1. Cu on Ga's site with added H near the interface of amorphous HfO2 on amorphous InGaZnO4, 3.1 Å into the amorphous InGaZnO4 from interface 1: DFT-r2SCAN (remark: one site in one model; not checked against measurements) Eb (positive if bound) vs. interstitial H 5.8 Å into amorphous InGaZnO4, EF at the valence band maximum of amorphous InGaZnO4 0.02 eV, binding energy (positive if bound) relative to interstitial H 5.8 Å into the amorphous InGaZnO4, Fermi level at mid-gap of amorphous InGaZnO4 0.18 eV, E_bind (> 0 if bound) relative to interstitial H 5.8 Å into amorphous InGaZnO4, EF at CBM (a-InGaZnO4) 0.52 eV